DFT results

DFT (r2SCAN) run on O-vacancy defect in amorphous InGaZnO4, mean over O sites coordinated by 1 Ga and 2 Zn (remark: a learned potential made the glass; not checked against measurements) finished: ΔE vs the average O site for the +2 charge state = -0.07 eV